Calculated properties

Q: What does r2SCAN give for an O atom (bonded to 1 In, 1 Ga and 1 Zn; to 1 In, 1 Ga and 2 Zn without the defect; 2.84 Å from the defect) at an O vacancy (charge 0; the missing O was bonded to 1 In and 2 Ga; nearest metals Ga at 1.7 Å, In at 1.9 Å, Ga at 2.4 Å, In at 3.3 Å and Ga at 3.4 Å) in a-InGaZnO4 (cooling rate 3 K/ps) (remark: such values missed their lab check; a learned potential made the glass)?
A: The ¹⁷O NMR quadrupolar coupling parameter C_Q is -3.98 MHz and the ηQ is 0.83.